Calculated properties

Fr2CsH3 in I4/mmm by LDA+SOC → calculated minimum direct band gap 1.415 eV
CuAu-ordered GaAlAs2, at 4 gigapascals by DD-PBE0 → calculated minimum direct band gap 1.830 eV
Al4GeO8 in C2/m, -2% strain applied along the [100] axis by HSE → calculated minimum direct band gap 6.039 eV
In6P2As3Sb in P-4m2 by r2SCAN+D3(BJ)-ATM+SOC (remark: doubtful: the gap is so narrow that the bands may be crossed or inverted) → calculated minimum direct band gap 0.057 eV
TiZrPtS6 in P3m1 by HSE06+D3(BJ) → calculated minimum direct band gap 0.818 eV, hole conductivity effective mass (directional harmonic mean) 0.628 mₑ, VRH shear modulus G 39.03 GPa, VRH-averaged elastic modulus E 94.18 GPa, stiffness matrix element C11 177.7 GPa, stiffness matrix element C12 41.19 GPa
Pb4S2SeTe in P4mm by HSE → calculated minimum direct band gap 0.924 eV, hole conductivity effective mass (directional harmonic mean) 0.313 mₑ
Al3NPAs in P3m1, at 4 gigapascals by HSE → calculated minimum direct band gap 0.218 eV
MgO in P42/mnm by evGW0@r2SCAN → calculated minimum direct band gap 6.229 eV [experimental value: MgO (magnesia, Fm-3m): band gap = 7.8 eV]